{"compound": "bare W(110) surface", "system": "W atom (bonded to 6 F) of intact adsorbed WF6, coverage 0.88 per nm²", "method": "r2SCAN+rVV10", "remark": "at best metastable, as a reacted form is lower", "shortest W-F bond distance [Å]": 1.84, "d_max(W–F) [Å]": 2.05, "height above the topmost non-hydrogen atom of the adsorbate-free surface [Å]": 2.7}
{"compound": "amorphous Si3N4 with 4.3 F and 4.3 NH per nm²", "system": "W atom (in F5W; bonded to 5 F, and to N of the surface) of reacted WF6 (split into F5W (on N) and F (on Si)), coverage 0.86 per nm²", "method": "r2SCAN+rVV10", "remark": "one small patch, and a learned potential made the glass; the surface is metastable, as it has a lower form; other products may be lower", "shortest W-F bond distance [Å]": 1.84, "d_max(W–F) [Å]": 1.88, "tungsten–nitrogen bond distance to the surface [Å]": 1.94, "height above the topmost non-hydrogen atom of the adsorbate-free surface [Å]": 1.1}